crystal, symmetry, case, method, remark, result
"HBr adsorbed on the hydroxylated (0001) surface of α-Al2O3, with 15.3 bridging OH groups per nm²", -, "coverage 0.73 per nm², reacted: split into Br (unbound) and H (on O), 1 Br-H bond opened", ωB97M-V//r²SCAN+rVV10, not checked against measurements; other products may be lower, "ΔE_ads, reactive, from the gas phase (exothermic < 0) -1.08 eV"
t-Hf0.5Zr0.5O2:Sb (P42/nmc) with 12.5% Sb on the cation sublattice and 3.12% charge-compensating V_O on the O sublattice, -, "stress-free, one quasi-random Hf14Zr14Sb4O62 cell", r²SCAN+rVV10, "not checked against measurements; the tetragonal cell is distorted, and is tetragonal only on average", "minimum pseudocubic lattice parameter 5.080 Å; intermediate pseudocubic lattice constant 5.117 Å; max(a_pc, b_pc, c_pc) 5.235 Å"
GaN, -, "N_Ga center, charge +2, atom: Ga with 3 N at 1.88 to 1.91 Å, 3.7 Å from the defect", HSE06 ΔSCF on r²SCAN geometries, "such values missed their lab check, which had only other elements", Ga 2p core-level shift (CLS) referenced to the ideal bulk crystal 1.52 eV
HfZrO4, Pc, "F on O's site next to a vacancy of Zr, polar orthorhombic phase, Hf and Zr in alternate (001) planes, charge -3, on the O site with 2 Zr at 2.04 to 2.16 Å and 1 Hf at 2.13 Å, atom: O with 2 Hf at 2.06 to 2.08 Å and 1 Zr at 2.12 Å, 2.3 Å from the defect", PBEsol ΔSCF on r²SCAN geometries, such values missed their lab check, O 1s XPS chemical shift vs. the equivalent site in the defect-free crystal -1.19 eV; O 1s core-level binding energy shift relative to the average over O sites in the perfect crystal -0.96 eV
C segregant at the Ta-terminated Ir(111)/WC-type TaN(0001) coincidence interface, -, "one solute atom per 1.02 nm², matched at 16:13 surface cells, rotated by 13.9°, TaN strained by 2.7% and 2.7%", PBEsol, "the same calculation in r2SCAN missed its lab check; an idealized interface, with no sites tried inside the TaN; the conductor would break within itself first", "effect of solute on work of separation, per solute atom, Rice-Wang (positive = cohesion-enhancing, negative = embrittling), Ir-side fracture surface carrying the solute -0.10 eV"
Al(CH3CH(CH2)CH3)3F* → Al(CH3CH(CH2)CH3)2F* + CH3CH(CH2)CH3* on the Al-terminated Al3Ti(110) surface, -, -, optB88-vdW//rev-vdW-DF2, "the same calculation in rev-vdW-DF2 missed its lab check; an earlier saddle may be higher; only an estimate, as no saddle converged", barrier height from the adsorbed reactant to the transition state 0.46 eV
MgPd5P, P4/mmm, "averaged over orientations, single crystal with fully diffuse surfaces", r²SCAN+SOC + a Boltzmann size-effect model, not checked against measurements; its bulk resistivity comes from a calculation that missed its lab check, resistivity at 295 K for a film thickness of 5 nm 30.5 μΩ·cm; resistivity at 295 K for a film thickness of 10 nm 21.5 μΩ·cm; resistivity at 295 K for a film thickness of 20 nm 16.5 μΩ·cm; resistivity at 295 K for a film thickness of 50 nm 13.3 μΩ·cm
pristine β-Si3N4(0001), -, "Cl atom (bonded to Hf) of intact adsorbed HfCl4, coverage 0.67 per nm²", r²SCAN+rVV10, "the surface is metastable, as it has a lower form; partly dissociated, with a bond stretched by over 18%", d_Cl-Hf 2.38 Å; height z (z = 0 at the top heavy atom of the adsorbate-free surface) 3.2 Å
amorphous WO3 with 4.1 OH/nm² (model of the native oxide on W), -, "reaction OH* + BuSH → SBu* + H2O (BuSH = butanethiol), 1.46 nm² cell", ωB97M-V//r²SCAN+rVV10, not checked against measurements; one patch of a glass that a learned potential made, "reaction energy including product desorption, relative to the separated reactants -0.12 eV"
hydrogenated amorphous silicon carbon nitride (SiCN:H) with 39 at.% H (model composition Si36N22C28H54), -, "reaction Si-H + H2 → Si-H + H2 of one molecule with one Si-H bond, at one 1.5 Å bond picked as typical, with the attacked Si bonded to 1 H, 1 N and 2 C, and the leaving H to 1 Si, in the product", r²SCAN+rVV10, the glass is a bond-switching model, atoms-in-molecules (AIM) charge on the Si undergoing attack 2.83 e; AIM charge on the attacking hydrogen atom from the reactant molecule -0.68 e
dissociation of gaseous SiHFI⁺ into SiHF and I⁺, -, -, ωB97M-V//ωB97X-D3(BJ), not checked against measurements, D(0 K) 4.36 eV
"indium zinc oxide (amorphous, 1 In per 3 Zn)", -, "O atom (bonded to 2 In and 2 Zn; 2.60 Å from the defect) at interstitial H (charge -1; as H on metal; nearest metals In at 2.0 Å, In at 2.1 Å, Zn at 2.4 Å, Zn at 2.6 Å and Zn at 2.7 Å)", LAK on r²SCAN geometries, such values missed their lab check; a learned potential made the glass; usually not the lowest form at this charge, nuclear quadrupole coupling constant C_Q of ¹⁷O 1.48 MHz